Calculated properties

We ran AM05 on ZrMo3N4 (P-6m2) (P3m1 order with 6% unlike pairs) and found that its density of states within about 0.4 eV of the Fermi level is 0.434 states/eV per atom.
We ran DFT-r2SCAN on WVO4 (Cmmm) (spins alternating (010) planes) and found that its density of states within about 0.4 eV of the Fermi level is 0.394 states/eV per atom and its largest spin moment on one atom is 1.417 μB.
When trigonal TiSSe (P3m1) (on the lattice of MoSSe) is calculated with r2SCAN+rVV10, the density of states within about 0.4 eV of the Fermi level is 0.371 states/eV per atom.
We ran optB88-vdW on cubic ordered AuAl1.25Ga0.75 (P-43m) and found that its density of states within about 0.4 eV of the Fermi level is 0.325 states/eV per atom.